DFT results

Task: estimate the PET-MAD-S 1.6 (machine-learned potential) result for a neutral Zn vacancy (next to 2 Se and 2 Te) in HgZn3SeTe3 (Amm2) (32-atom cell, from the pure elements).
Answer: defect formation energy 1.8 eV

Task: estimate the DFT (LDA) result for Si3C2Ge (P2, no. 3) (remark: doubtful: the average over energy may be far from the value at the Fermi level itself, and can even change the other way).
Answer: density of states within about 0.4 eV of the Fermi level 0.106 states/eV per atom

Task: estimate the r²SCAN+D3(BJ)-ATM result for Zn4AuCa5 (P4/mmm, no. 123).
Answer: energy of formation -0.3 eV/atom

Q: What does DFT (r2SCAN) give for Nb substituting for Al (15-fold site) in Fe3Al2Si3 (P-1) (1 in 8)?
A: The lattice constant a is 4.579 Å, the lattice constant b is 6.322 Å, the lattice constant c is 7.427 Å, the mean distance from the doped site to its 15 nearest neighbours is 2.800 Å and the change in volume per atom is 1.339 %.

Task: estimate the rev-vdW-DF2 result for a Nb dopant on an In site (Nb_In) in InTi2N MAX phase (sublattice concentration 1/8) (remark: doubtful: it includes the strain energy of another functional's geometry).
Answer: substitution energy 0.8 eV

Q: What does DFT (PBEsol) give for a Hf dopant on a Zr site (Hf_Zr) in InNiRuZr (F-43m, no. 216) (sublattice concentration 1/8)?
A: The density of states within about 0.4 eV of the Fermi level is 0.659 states/eV per atom.

Q: What does DFT (PBEsol) give for Cd2Zn3MgS4Se2 (P1, no. 1)?
A: The calculated band gap is 1.6 eV.

Q: What does BLYP give for VCaO2 (C2/m, no. 12)?
A: The calculated widest gap near the Fermi level is 0.420 eV and the calculated gap between filled and empty levels is 0.420 eV.

Q: What does N12-SX give for the (010) surface of Si (P21/m) (7.7 Å film, hydrogen-capped)?
A: The electron affinity is 2.7 eV.

Task: estimate the rVV10 result for Pt4SnSe10 (P-3m1, no. 164).
Answer: density of states within about 0.4 eV of the Fermi level 0.267 states/eV per atom, shear modulus (Hill average) 24.96 GPa, Young's modulus (Hill average) 64.06 GPa, elastic constant C11 141.3 GPa, elastic constant C12 50.52 GPa and elastic constant C13 31.00 GPa

Q: What does DFT (r2SCAN) give for Al4AuPtBa2 (Amm2, no. 38)?
A: The energy of formation is -0.7 eV/atom.

Q: What does hybrid DFT (HSE06) give for H2PbAlO2F3 (P-1)?
A: The calculated widest gap near the Fermi level is 5.878 eV and the calculated gap between filled and empty levels is 5.878 eV.